Calculated properties

| Formula | Symmetry | Case | Theory | Average volume per atom [Å^3/atom] |
|---|---|---|---|---|
| NaAgAl$_{2}$S$_{4}$ | I$\bar{4}$, no. 82 | +2% biaxial strain in the (001) plane | CHGNet 0.3.0 (machine-learned potential) | 22.3 |